Calculated properties

Within r2SCAN, an O atom (bonded to 2 In and 2 Zn; 3.95 Å from the defect) at interstitial H (charge -1; as a hydroxyl; nearest metals Ga at 2.4 Å, In at 2.5 Å, In at 2.8 Å, In at 3.2 Å and Zn at 3.3 Å) in amorphous InGaZnO4 (cooled at 3 K/ps) (remark: not checked against measurements; a learned potential made the glass; it may ionize in a larger cell; metals trap two of the electrons, and in HSE06 such forms are almost never as stable as charge +1; includes a lasting rearrangement of the glass; without the cell's charged background, about 0.2 eV higher per unit of positive charge; with the core hole its sign may differ) is found to have an initial-state O 1s core-level shift (CLS) from the mean O binding energy in the defect-free film of 0.40 eV and an O 1s binding energy shift in the initial-state approximation, relative to the same atom without the defect of 0.03 eV.